First-principles data

A surface Al atom (bonded to F and 3 O, and to 2 F of the adsorbate; 3.4 Å below the adsorbate-free surface's top heavy atom) beside intact adsorbed SiF4 on amorphous Al₂O₃ with 7.2 F atoms/nm² (θ = 0.90 nm⁻²) was studied in PBEsol ΔSCF on r²SCAN+rVV10 geometries (remark: its lab check passed, but had no case like this; one small patch, and a learned potential made the glass; the surface is metastable, as it has a lower form; its calibration, in a metal, may not carry over; at best metastable, as a reacted form is lower; a bond of the surface opens), where its Al 2p3/2 binding energy (referenced to the vacuum level of the adsorbate-free surface, calibrated to one measured line) equals 81.47 eV.